DFT results

compound  space group  system  method  remark  result
Sr3PbO4  No. 221  -  DFT-r2SCAN  -  direction-averaged hole mass mh (harmonic mean) 0.186 m_e
SrTa2Nb2O11  Cm  -  DFT-r2SCAN  doubtful  direction-averaged hole mass mh (harmonic mean) 4.476 m_e
V2Se3SH2  No. 8  -  rev-vdW-DF2  -  direction-averaged hole mass mh (harmonic mean) 2.200 m_e; total energy with respect to the Pm-ordered phase -0.714 meV atom⁻¹
CsRhS2  No. 160  -  rVV10  -  direction-averaged hole mass mh (harmonic mean) 1.260 m_e
Cs2PtBi2  No. 63  -  revTPSS  doubtful  direction-averaged hole mass mh (harmonic mean) 1.288 m_e
Cs4Li3AgTi2Te8  No. 5  under biaxial strain of -1% in the (001) plane  DFT-PBEsol  -  direction-averaged hole mass mh (harmonic mean) 0.734 m_e; total energy per atom referenced to zero strain 0.700 meV atom⁻¹; avg. in-plane stress (+ = tension) -0.294 GPa
PbReF6  No. 148  -  DFT-r2SCAN  doubtful  direction-averaged hole mass mh (harmonic mean) 2.871 m_e
Mg2SeS  No. 115  uniaxial strain ε = -3% along [100]  DFT-HSE06  doubtful  direction-averaged hole mass mh (harmonic mean) 0.604 m_e